{"compound": "Hf1 O16 Si4 Sn2 W1", "space_group": "#115", "system": "neutral W(Si) center (site 2 of 3), calculated in a cell of 24 atoms", "method": "DFT (PBEsol)", "average outward displacement of the defect's nearest neighbors [Å]": 0.219, "largest displacement of a host atom [Å]": 0.758}
{"compound": "Ir3 O8 W1", "space_group": "#71", "system": "neutral V(O) center (site 3 of 3), calculated in a cell of 24 atoms", "method": "DFT (PBE)", "average outward displacement of the defect's nearest neighbors [Å]": -0.081, "largest displacement of a host atom [Å]": 0.105}